Task: estimate the r²SCAN result for Sn2Cd6Se6TeS in Imm2.
Answer: density 6.582 g/cm³, mean distance to the nearest neighbour 2.829 Å, lattice constant a 8.173 Å, lattice constant b 8.207 Å, lattice constant c 11.62 Å and mean distance from the Cd site to its 6 nearest neighbours 2.883 Å

Task: estimate the HSE06 result for the Sc-Ni-Zn compound ScNi4Zn in F-43m (biaxially strained by -0.75% in the (001) plane).
Answer: volume 12.5 Å³/atom

Q: What does PBEsol give for the Ni-Ti compound NiTi in P-3 (biaxially strained by -1% in the (0001) plane)?
A: The calculated band gap is 0.00 eV.
Experiment gives unstrained NiTi (phase not stated) a band gap of 0 eV (metallic, no gap).

Q: What does PET-OMat-S (machine-learned potential) give for Nb3Co3Ge2Si in P-62m?
A: The volume is 14.1 Å³/atom.

Q: What does LDA give for Xe in Im-3m (+2.4% [001]/[110] shear strain)?
A: The mean electron effective mass is 0.33 m_e.

Task: estimate the v2-sregTM result for the titanium gallium oxide TiGaO3 in R3c.
Answer: net magnetic moment 0.20 μB/atom

Task: estimate the MACE-MPA-0 (machine-learned potential) result for the ruthenium cobalt silicide Ru6CoSi7 in P4/mmm.
Answer: volume 12.3 Å³/atom

Task: estimate the PET-MAD-S 1.6 (machine-learned potential) result for dhcp Al in P63/mmc (+2.25% biaxial strain in the (0001) plane, other dimensions held).
Answer: lowest optical phonon at the zone centre (negative if imaginary) 79.55 cm⁻¹